Crystal	Symmetry	System	Method	Remark	Result
Al–Ge co-doped polar o-phase ZrO$_2$ (Pca2_1) with Al on 12.5% and Ge on 6.25% of cation sites, compensated by vacancies on 3.12% of O sites	-	σ = 0, single SQS configuration, Zr$_{26}$Al$_4$Ge$_2$O$_{62}$	HSE	not checked against measurements; the polar phase is strongly distorted	mean electronic dielectric constant 4.36
thermal ALD of RhAl on Al/Rh-terminated RhAl(110) from [RhCl(PF3)2]2, then Al(CH3CH(CH2)CH3)3	-	doses: 10 Pa for 2 s then 100 Pa for 10 s, with 5 s purges	a mean-field microkinetic model on rev-vdW-DF2 (worse than guessing on published processes)	this model missed its lab check; growth from the precursor alone may be false; saturation is unsure, as dense layers rebuild the surface; growth, off the film's composition, with solid C favoured; the co-reactant alone keeps depositing its own metal	net Al gain per ALD cycle at a substrate temperature of 300 °C 6.8 atoms/nm²; net Rh gain per ALD cycle at a substrate temperature of 300 °C 12 atoms/nm²
the gas-phase ion-pair formation e⁻ + WCl5(OEt) → WCl4(OEt)⁺ + Cl⁻ + e⁻	-	-	PBE0-D3(BJ)//ωB97X-D3(BJ)	not checked against measurements	0 K thermochemical limit for the reaction 6.69 eV
m-HfO$_2$	-	Ni at the Hf position, spin-polarized, total moment 2 μB at charge state -2 and 1 μB at charge state -3	DD-r²SCAN	one vibration describes it poorly; from an extrapolated curve; such values missed their lab check	S (q = -3, from the q = -2 geometry) 72
substitutional I at a top-layer Si site of the Si-terminated TaSi$_2$(10$\bar{1}$2) surface	-	structural relaxation displaces iodine from the site	rev-vdW-DF2	this method missed its lab check on pure metals	I_Si defect formation energy with chemical potentials fixed by gas-phase HI minus ½ H$_2$ for I and the elemental solid for Si -1.12 eV; seg. energy (ref. like site at depth 4.2 Å, negative favors this site) -4.65 eV
amorphous Ga-Zn-O with Ga:Zn = 5:1	-	Ga atom (bonded to 4 O; 3.49 Å from the defect) at an O vacancy holding one H (charge -1; as H on metal; the missing O was bonded to 3 Ga; nearest metals Ga at 1.6 Å, Ga at 1.8 Å, Ga at 2.1 Å, Ga at 3.4 Å and Ga at 3.4 Å)	LAK on r²SCAN geometries	such values missed their lab check; a learned potential made the glass; metals trap two of the electrons, and in HSE06 such forms are almost never as stable as charge +1	⁷¹Ga quadrupole coupling C_Q (eQV_zz/h) 21.3 MHz
2H-WSe$_2$ (space group P63/mmc) with P replacing 1.56% of the Se atoms (5.0×10²⁰ cm⁻³)	-	layered bulk crystal, periodically repeated neutral dopants, lattice parameters fixed at the undoped r2SCAN+rVV10 values	r²SCAN on r²SCAN+rVV10 geometries	not checked against measurements	(E$_{VBM}$ − E$_F$)_SOC − (E$_{VBM}$ − E$_F$)_noSOC for the rigid-band pristine host with the same number of holes -0.053 eV
amorphous InGaZnO_x (In/Ga/Zn molar ratio 1/1/2)	-	O atom (bonded to 2 In, 1 Ga and 1 Zn; 2.58 Å from the defect) at an O vacancy (charge 0; the missing O was bonded to 1 In, 1 Ga and 2 Zn; nearest metals Zn at 1.6 Å, In at 1.9 Å, Zn at 2.3 Å, Ga at 2.5 Å and Zn at 3.2 Å)	r²SCAN	not checked against measurements; a learned potential made the glass; it may ionize in a larger cell; includes a lasting rearrangement of the glass; with the core hole its sign may differ	initial-state chemical shift of the O 1s binding energy from its mean in the defect-free film 0.04 eV; initial-state contribution to the O 1s binding energy shift, referenced to the same atom with no defect present 0.26 eV
amorphous In-Ga-Zn oxide (In:Ga:Zn = 5:1:3)	-	In atom (bonded to 5 O; 3.98 Å from the defect) at an O vacancy (charge 0; the missing O was bonded to 1 Ga and 2 Zn; nearest metals Ga at 1.6 Å, Zn at 1.7 Å, Zn at 1.7 Å, Zn at 3.0 Å and Zn at 3.2 Å)	r²SCAN	such values missed their lab check, which had only other elements; a learned potential made the glass	¹¹⁵In quadrupolar coupling constant C_Q -204 MHz; quadrupolar asymmetry parameter η$_Q$ 0.52
gas-phase reaction Al(CH3CH(CH3)O)Cl2 → Al(CH3)Cl2 + CH3CHO	-	-	RPBE//PBE0-D3(BJ)	the same calculation in ωB97M-V missed its lab check on main-group barriers	ΔH‡ at 298 K for one step 121.7 kJ/mol
bulk Ir	Fm-3m	etch reaction Ir(s) + 3 HCOOH(g) → Ir(HCOO)3(g) + 1.5 H2(g)	rev-vdW-DF2//r²SCAN+rVV10	only r2SCAN+rVV10 has a lab check's verdict	energy change of the overall reaction per etched atom 3.05 eV
TS2 for Ge–Si bond cleavage in Ge(SiH$_3$)(OH)$_2$-SiH$_3$ (SiGe cluster model) by aqueous OH⁻	-	3 further explicit waters, etchant at 1 mol/L, associative path; at this point: Ge-Si breaks	B3LYP-D4/C-PCM	-	Ge-Si bond distance (bond to the leaving group) 3.411 angstrom; magnitude of the imaginary frequency ν‡ 55 1/cm